Formula & System & Theory & Remark & Result \\
\hline
dried a-SiO$_2$ slab with a free OH coverage of 1.4 nm⁻² and strained Si exposed at the surface & C atom (bonded to 3 H and N; one of 2 alike) of intact adsorbed SiMe3(NMe2), adsorption density 0.69 nm⁻² & PBEsol ΔSCF on r²SCAN+rVV10 geometries & not checked against measurements; one small patch, and a learned potential made the glass; the surface is metastable, as it has a lower form & shift in carbon 1s binding energy from its value for C bonded to 3 H and one N in N,N-dimethyltrimethylsilylamine vapour 0.71 eV \\
bare Si(100), with buckled dimers (p(2×2)) & C atom (in CH3; bonded to 3 H, and to Si of the surface) of reacted AlMeCl2 (split into AlCl2 (on Si) and CH3 (on Si)), coverage 0.85 per nm² & HSE06 ΔSCF on r²SCAN+rVV10 geometries & not checked against measurements; other products may be lower & core-level C 1s binding-energy shift (relative to C bonded to 3 H and Al in gaseous AlMeCl2) -1.58 eV \\
bare Mo(110) & C atom (in C8H13Pt; bonded to 3 C, and to Mo of the surface) of the adsorbed product of the step Pt(MeCp)Me3 → Pt(MeCp)Me2* + Me*, coverage 0.89 per nm² & r²SCAN ΔSCF on r²SCAN+rVV10 geometries & not checked against measurements; the product may have lower forms & core-level C 1s binding-energy shift (relative to C bonded to 3 C and Pt in gaseous Pt(MeCp)Me3, after adding the adsorbate-free surface's work function) -1.91 eV; initial-state part of the C 1s shift (relative to C bonded to 3 C and Pt in gaseous Pt(MeCp)Me3, after adding the adsorbate-free surface's work function) 0.67 eV; final-state (screening) part of the C 1s shift (relative to C bonded to 3 C and Pt in gaseous Pt(MeCp)Me3, after adding the adsorbate-free surface's work function) -2.58 eV \\
bare RuAl(110) & C atom (bonded to 3 H and C; one of 2 alike) of intact adsorbed SiH3(NEt2), coverage 1.00 per nm² & RPBE ΔSCF on r²SCAN+rVV10 geometries & not checked against measurements; at best metastable, as a reacted form is lower & core-level C 1s binding-energy shift (relative to C bonded to 3 H and C in gaseous SiH3(NEt2), after adding the adsorbate-free surface's work function) -0.96 eV \\
hydroxylated ($\bar{1}$11) surface of monoclinic HfO$_2$ with 2.3 terminal and 2.3 bridging OH groups per nm² & C atom (bonded to 3 H and C) of intact adsorbed butanal, adsorption density 0.76 nm⁻² & PBEsol ΔSCF on r²SCAN+rVV10 geometries & not checked against measurements; a bond of the surface opens & core-level C 1s binding-energy shift (relative to C bonded to 3 H and C in gaseous butanal) -1.07 eV \\
bare TiN (100) substrate & C atom (bonded to 2 H, N and C; one of 3 alike) of intact adsorbed NEt3, adsorption density 0.86 nm⁻² & RPBE ΔSCF on r²SCAN+rVV10 geometries & not checked against measurements; the hole is probably overscreened in this small cell & core-level C 1s binding-energy shift (relative to C bonded to 2 H, N and C in gaseous NEt3, after adding the adsorbate-free surface's work function) -1.28 eV \\
bare Ru(0001) surface & C atom (bonded to O and Ru, and to 3 Ru of the surface; one of 3 alike) of intact adsorbed tricarbonyl(1,3-cyclohexadiene)ruthenium, adsorption density 0.99 nm⁻² & PBEsol ΔSCF on r²SCAN+rVV10 geometries & not checked against measurements; at best metastable, as a reacted form is lower & core-level C 1s binding-energy shift (relative to C bonded to O and Ru in gaseous Ru(chd)(CO)3, after adding the adsorbate-free surface's work function) -2.27 eV \\
bare W(110) surface & C atom (bonded to O and 2 C, and to W of the surface) of intact adsorbed acetylacetone (enol), adsorption density 0.88 nm⁻² & RPBE ΔSCF on r²SCAN+rVV10 geometries & not checked against measurements & core-level C 1s binding-energy shift (relative to C bonded to O and 2 C in gaseous Hacac, 1.25, 1.43 and 1.50 Å from its heavy neighbours, after adding the adsorbate-free surface's work function) -1.98 eV \\